| Formula | Case | Theory | Remark | Result |
|---|---|---|---|---|
| amorphous In-Ga-Zn oxide (In:Ga:Zn = 3:1:1) | In atom (bonded to 6 O; 2.83 Å from the defect) at interstitial H (charge +1; as a hydroxyl; nearest metals In at 2.6 Å, In at 2.7 Å, In at 2.8 Å, Ga at 2.8 Å and In at 3.0 Å) | DFT-r2SCAN | such values missed their lab check, which had only other elements; a learned potential made the glass | ¹¹⁵In quadrupolar coupling constant C_Q -300 MHz; asymmetry ηQ of the quadrupole coupling tensor 0.64 |
| InGaZnO₄ with an amorphous structure | In atom (bonded to 5 O; 3.19 Å from the defect) at interstitial H (charge -1; as H on metal; nearest metals Zn at 1.7 Å, In at 1.8 Å, Ga at 2.9 Å, Zn at 3.0 Å and In at 3.2 Å) | DFT-r2SCAN | such values missed their lab check, which had only other elements; a learned potential made the glass; usually not the lowest form at this charge; includes a lasting rearrangement of the glass | ¹¹⁵In quadrupolar coupling constant C_Q -229 MHz; asymmetry ηQ of the quadrupole coupling tensor 0.23 |
| amorphous InGaZnO_x (In/Ga/Zn molar ratio 1/3/2) | In atom (bonded to 5 O at 2.04 to 2.54 Å), defect-free, quenched sample 4 | HSE06 on r2SCAN geometries | such values missed their lab check, which had only other elements; a learned potential made the glass | ¹¹⁵In quadrupolar coupling constant C_Q -226 MHz |
| amorphous InGaZnO_x (In/Ga/Zn molar ratio 4/1/1) | In atom (bonded to 6 O; to 5 O without the defect; 3.91 Å from the defect) at interstitial H (charge -1; as H on metal; nearest metals In at 1.8 Å, In at 2.0 Å, In at 2.4 Å, In at 3.2 Å and In at 3.6 Å) | LAK on r2SCAN geometries | such values missed their lab check, which had only other elements; a learned potential made the glass; the structure isn't a minimum in HSE06; usually not the lowest form at this charge; includes a lasting rearrangement of the glass | ¹¹⁵In quadrupolar coupling constant C_Q -205 MHz |
| amorphous InGaZnO_x (In/Ga/Zn molar ratio 10/1/1) | In atom (bonded to 5 O; 2.72 Å from the defect) at interstitial H (charge -1; as a hydroxyl; nearest metals In at 2.6 Å, Ga at 2.7 Å, In at 2.7 Å, In at 2.7 Å and In at 2.8 Å) | DFT-r2SCAN | such values missed their lab check, which had only other elements; a learned potential made the glass; it may ionize in a larger cell; metals trap two of the electrons, and in HSE06 such forms are almost never as stable as charge +1 | ¹¹⁵In quadrupolar coupling constant C_Q -221 MHz; asymmetry ηQ of the quadrupole coupling tensor 0.87 |
| amorphous InGaZnO_x (In/Ga/Zn molar ratio 3/1/2) | In atom (with a share of the trapped electrons; neighbours O at 2.15, 2.27, 2.29 and 2.35 Å; nearest metal Zn at 2.70 Å; 1.93 Å from the defect) at an O vacancy (charge 0; the missing O was bonded to 3 In and 1 Zn; nearest metals Zn at 1.6 Å, In at 1.9 Å, In at 2.5 Å, In at 2.9 Å and In at 3.1 Å) | HSE06 on r2SCAN geometries | such values missed their lab check, which had only other elements; a learned potential made the glass; it may ionize in a larger cell | ¹¹⁵In quadrupolar coupling constant C_Q -242 MHz; asymmetry ηQ of the quadrupole coupling tensor 0.39 |
| amorphous In-Ga oxide (In:Ga = 3:1) | In atom (bonded to 6 O; 2.82 Å from the defect) at interstitial H (charge +1; as a hydroxyl; nearest metals In at 2.6 Å, In at 2.6 Å, Ga at 2.8 Å, In at 2.8 Å and In at 3.2 Å) | LAK on r2SCAN geometries | such values missed their lab check, which had only other elements; a learned potential made the glass; includes a lasting rearrangement of the glass | ¹¹⁵In quadrupolar coupling constant C_Q 264 MHz |
| amorphous InGaZnO_x (In/Ga/Zn molar ratio 2/3/1) | In atom (bonded to 6 O at 2.09 to 2.26 Å), defect-free, quenched sample 2 | DFT-r2SCAN | such values missed their lab check, which had only other elements; a learned potential made the glass | ¹¹⁵In quadrupolar coupling constant C_Q -52 MHz; asymmetry ηQ of the quadrupole coupling tensor 0.58 |
| amorphous In-Ga mixed oxide with a molar In-to-Ga ratio of 1:1 | In atom (with a share of the trapped electrons; neighbours O at 2.11, 2.16, 2.24, 2.25 and 2.28 Å; nearest metal In at 2.91 Å; 2.39 Å from the defect) at an O vacancy holding one H (charge -1; as H on metal; the missing O was bonded to 3 In and 1 Ga; nearest metals In at 2.0 Å, Ga at 2.1 Å, In at 2.2 Å, In at 2.4 Å and Ga at 3.2 Å) | HSE06 on r2SCAN geometries | such values missed their lab check, which had only other elements; a learned potential made the glass; it may ionize in a larger cell; metals trap two of the electrons, and in HSE06 such forms are almost never as stable as charge +1 | ¹¹⁵In quadrupolar coupling constant C_Q -135 MHz; asymmetry ηQ of the quadrupole coupling tensor 0.40 |
| In₂O₃ with an amorphous structure | In atom (bonded to 5 O; 2.74 Å from the defect) at an O vacancy holding one H (charge +1; as H on metal; the missing O was bonded to 3 In; nearest metals In at 1.6 Å, In at 2.2 Å, In at 2.4 Å, In at 3.1 Å and In at 3.8 Å) | DFT-r2SCAN | such values missed their lab check, which had only other elements; a learned potential made the glass; includes a lasting rearrangement of the glass | ¹¹⁵In quadrupolar coupling constant C_Q -140 MHz; asymmetry ηQ of the quadrupole coupling tensor 0.21 |
| amorphous InGaZnO_x (In/Ga/Zn molar ratio 2/1/3) | In atom (bonded to 6 O; 3.07 Å from the defect) at interstitial H (charge -1; as H on metal; nearest metals Zn at 1.6 Å, Zn at 1.7 Å, In at 2.9 Å, In at 3.1 Å and Zn at 3.3 Å) | DFT-r2SCAN | such values missed their lab check, which had only other elements; a learned potential made the glass; usually not the lowest form at this charge | ¹¹⁵In quadrupolar coupling constant C_Q -85 MHz; asymmetry ηQ of the quadrupole coupling tensor 0.61 |
| amorphous In-Zn oxide (In:Zn = 1:3) | In atom (bonded to 6 O; 2.92 Å from the defect) at interstitial H (charge -1; as H on metal; nearest metals Zn at 1.6 Å, Zn at 1.9 Å, In at 2.9 Å, Zn at 3.0 Å and Zn at 3.0 Å) | LAK on r2SCAN geometries | such values missed their lab check, which had only other elements; a learned potential made the glass; usually not the lowest form at this charge | ¹¹⁵In quadrupolar coupling constant C_Q -227 MHz |
| amorphous In-Zn mixed oxide with a molar In-to-Zn ratio of 5:1 | In atom (bonded to 6 O at 2.15 to 2.25 Å), defect-free, quenched sample 1 | HSE06 on r2SCAN geometries | such values missed their lab check, which had only other elements; a learned potential made the glass; the sign means little, as η is near 1 | ¹¹⁵In quadrupolar coupling constant C_Q 94 MHz |
| amorphous In-Zn oxide (In:Zn = 1:2) | In atom (bonded to 6 O; 3.63 Å from the defect) at interstitial H (charge -1; as H on metal; nearest metals Zn at 1.7 Å, Zn at 1.7 Å, Zn at 1.8 Å, Zn at 2.8 Å and In at 3.2 Å) | DFT-r2SCAN | such values missed their lab check, which had only other elements; a learned potential made the glass; it may ionize in a larger cell; usually not the lowest form at this charge | ¹¹⁵In quadrupolar coupling constant C_Q 304 MHz; asymmetry ηQ of the quadrupole coupling tensor 0.33 |
| amorphous In-Ga mixed oxide with a molar In-to-Ga ratio of 2:1 | In atom (bonded to 6 O at 2.05 to 2.59 Å), defect-free, quenched sample 2 | HSE06 on r2SCAN geometries | such values missed their lab check, which had only other elements; a learned potential made the glass | ¹¹⁵In quadrupolar coupling constant C_Q -204 MHz |
| amorphous In-Ga mixed oxide with a molar In-to-Ga ratio of 1:5 | In atom (bonded to 6 O; 2.57 Å from the defect) at interstitial H (charge -1; as a hydroxyl; nearest metals Ga at 2.5 Å, In at 2.6 Å, Ga at 2.7 Å, Ga at 3.0 Å and Ga at 3.1 Å) | LAK on r2SCAN geometries | such values missed their lab check, which had only other elements; a learned potential made the glass; metals trap two of the electrons, and in HSE06 such forms are almost never as stable as charge +1 | ¹¹⁵In quadrupolar coupling constant C_Q 55 MHz |